AgZrMg (100) surface (space group P4/nmm), 11.5 Å slab; HSE06; density of electronic states g(E) within roughly 0.2 eV on either side of the Fermi level 0.453 states/eV per atom